| crystal | system | method | remark | result |
|---|---|---|---|---|
| reaction Co(acac)3(g) + 1/3 Si3H8(g) → CoSi(s) + 9/2 C2H4(g) + 6 CO(g) + 17/6 H2(g) | acac: acetylacetonate | r²SCAN+rVV10//rev-vdW-DF2 | this method missed its lab check, putting depositions too far uphill | ΔE_rxn (electronic) 11.25 eV; reaction Gibbs energy at 200 °C with all gaseous species at partial pressures of 1 bar 1.38 eV; reaction Gibbs energy at 300 °C with all gaseous species at partial pressures of 1 bar -0.42 eV; reaction Gibbs energy at 400 °C with all gaseous species at partial pressures of 1 bar -2.22 eV |
| the reaction SiH3N(CH3)2* → N(CH3)2* + SiH3* on Si-terminated tetragonal MoSi2(112) precovered with 4.0 N(CH3)2 per nm² | 1.24 nm² cell | RPBE//rev-vdW-DF2 | the surface itself rearranges; DFT didn't follow the whole path | E_TS relative to the gas-phase reactant 3.58 eV |
| (000-1) face of 4H-SiC with a monolayer of F, one on each top C atom | etch step F(g) → F (on its neighbour Si), with the surface's C-Si parted (the first reaction of F• near the C-Si back bond of (*Si)3CF), 0.98 nm^2 surface supercell | HSE06-D3(BJ)//r²SCAN+rVV10 | not checked against measurements; its electronic state is in doubt; on the hexagonally stacked one of this polytype's two terraces | energy of the product relative to the separated reactants -1.47 eV |
| the gas-phase ligand exchange Co(CH2CHCH2)(CO)3 + AlI3 → CoI(CO)3 + Al(CH2CHCH2)I2 | - | CCSD(T)//ωB97X-D3(BJ) | not checked against measurements; a large T1 diagnostic | 298 K reaction enthalpy 101.9 kJ mol⁻¹ |